Formula; Space group; System; Method; Remark; Energy relative to the Cm order with 56% unlike pairs [meV/atom]
monoclinic ordered Mg0.5Zn0.5O; Cm; Cm order with 44% unlike pairs; PBE+D3(BJ); doubtful: it includes the strain energy of another functional's geometry; 1.168